First-principles data

(101) surface of α-cristobalite SiO₂ with 4.9 Q³ silanols/nm², gain peak (mostly the symmetric C-H stretch of CH3 bonded to O) in the infrared difference spectrum (after less before, reacting groups only, field normal to the surface, 20 cm-1 line width) of the step O-H* + SiMe3(OMe) → O-SiMe2(OMe)* + CH4, cell area 1.6 nm² | r2SCAN+rVV10 (remark: such values missed their lab check in r2SCAN+rVV10; the product may have lower forms) | harmonic vibrational frequency 3007 1/cm
InGaZnO₄ [P2/m], Ga vacancy neighboring an Al dopant on a Ga site, Ga and Zn ordered in rows, charge -3, C1 symmetry, local vibrational mode: the highest of 2 found about its light atoms, mainly a stretch of O-Al | DFT (r2SCAN) (remark: its lab check passed, but had no case like this) | harmonic frequency 819 1/cm | harmonic wavenumber after ¹⁶O → ¹⁸O isotopic substitution of one oxygen atom 1.75 Å from the defect's aluminum 789 1/cm
hydroxyl-covered (0001) face of alpha-Al₂O₃ with 15.3 bridged OH groups/nm², band of the bend of OH bonded to two Al (the 4th highest in wavenumber of 4 such; one mode per cell) at the reacting site before the step Ru(chd)(CO)3 → Ru(chd)(CO)2* + CO (chd = 1,3-cyclohexadiene), cell area 1.4 nm² | r2SCAN+rVV10 (remark: such values missed their lab check in r2SCAN+rVV10; less sure, as it couples to atoms that were held) | harmonic vibrational frequency 764 1/cm | harmonic frequency with H replaced by D 610 1/cm
β-Si₃N₄(0001) with 6.0 NH₂/nm² and 6.0 NH/nm², band of the rock of NH2 bonded to Si (the 2nd highest in wavenumber of 3 such; one mode per cell) at the reacting site after the step N-HfCl(NH2)2* + NH3 → N-Hf(NH2)3* + HCl (earlier: HfCl4 binds at N-H and loses Cl as HCl, then NH3 replaces the grafted group's Cl with NH2, releasing HCl (twice)), cell area 1.5 nm² | DFT-PBEsol (remark: such values missed their lab check in r2SCAN+rVV10; the product may have lower forms) | harmonic vibrational frequency 946 1/cm
GaN, S dopant on a N site neighboring a P dopant on a N site, charge +1, C1 symmetry, local vibrational mode: the highest of 3, in a phonon gap | DFT (r2SCAN) (remark: its lab check passed, but had no case like this) | harmonic frequency 498 1/cm
bare W(110) surface, band of the W-O stretch of O bonded to Mo and W (mixed with the Mo-O stretch of O bonded to Mo and W; one mode per cell) at the reacting site before the step MoO2Cl* → MoO2* + Cl* (earlier: MoO2Cl2 dissociates at its bond to Cl), cell area 1.1 nm² | r2SCAN+rVV10 (remark: such values missed their lab check in r2SCAN+rVV10; other bonds also changed, which the equation doesn't show) | harmonic vibrational frequency 477 1/cm
2H-MoS₂ [P6₃/mmc], Ti dopant on a Mo site neighboring a N dopant on a S site, 2H polytype, at the measured lattice, charge -1, Cs symmetry, local vibrational mode: the 3rd highest of 5 | DFT (r2SCAN) | harmonic frequency 522 1/cm | ν̃_harm (¹⁴N → ¹⁵N at the defect's N) 506 1/cm
otherwise H-covered Si(111), band of the umbrella of SiH3 bonded to Si (2 modes per cell) at the reacting site after the step Si2H6(g) → SiH3* + SiH3* (at two neighbouring top atoms (bare Si and bare Si)), 1.2 nm² cell | DFT-PBEsol (remark: the product may have lower forms) | intensity-weighted ⟨ν̃_harm⟩ 814 1/cm
rutile GeO2 [P42/mnm], N on O's site next to interstitial H, charge 0, Cs symmetry, local vibrational mode: the highest of 3, mainly a stretch of N-H | RPBE at r2SCAN's lattice | harmonic frequency 3327 1/cm
HfO₂ [Pca2₁], interstitial O neighboring a Si dopant on a Hf site, charge 0, C1 symmetry, local vibrational mode: the only one, mainly a stretch of O-O | RPBE at r2SCAN's lattice (remark: its lab check passed, but had no case like this; the structure may be metastable in r2SCAN) | harmonic frequency 984 1/cm
GaAs, Si dopant on a Ga site neighboring a C dopant on an As site, charge 0, C3v symmetry, local vibrational mode: the 3rd highest of 4, 2-fold degenerate | DFT (r2SCAN) | harmonic frequency 339 1/cm | harmonic frequency calculated in the 64-atom host supercell with one k-point 341 1/cm | harmonic frequency with the defect's ²⁸Si replaced by ³⁰Si 330 1/cm | harmonic vibrational wavenumber after ¹²C → ¹³C isotopic substitution of the defect's C 338 1/cm
bare Mo(110) surface, gain peak (mostly the umbrella of CH3 bonded to Al) in the infrared difference spectrum (after less before, reacting groups only, field normal to the surface, 20 cm-1 line width) of the step AlMe3 → AlMe2* + Me*, cell area 1.1 nm² | r2SCAN+rVV10 (remark: such values missed their lab check in r2SCAN+rVV10; the product may have lower forms) | harmonic vibrational frequency 1180 1/cm
bare Ir(111) surface, gain peak (mostly the rock of CH3 bonded to N; the higher in wavenumber of 2 such) in the infrared difference spectrum (after less before, reacting groups only, field normal to the surface, 20 cm-1 line width) of the step Hf(NMe2)4 → Hf(NMe2)3* + NMe2*, cell area 1.0 nm² | r2SCAN+rVV10 (remark: such values missed their lab check in r2SCAN+rVV10; the product may have lower forms) | harmonic vibrational frequency 1269 1/cm